First-principles data

| Crystal | Symmetry | System | Method | Remark | Surface formation energy [J m-2] |
|---|---|---|---|---|---|
| rhombohedral NbZr₃N₄ | R3̄m | (112̄0) surface, 6.4 Å film | r²SCAN+rVV10 | - | 3.0 |
| CaYS2 | P63/mmc | (11-20) surface, 7.7 Å film | LDA | doubtful: it includes the strain energy of another functional's geometry | 1.2 |